DFT results

At the DFT-LDA level, Ge1 O16 Si6 Sn1 (C2/m, no. 12) (remark: doubtful: it includes the strain energy of another functional's geometry) shows an energy of mixing from GeSi3O8 and SnSi3O8 in the P2/m structure of 5.952 meV/atom.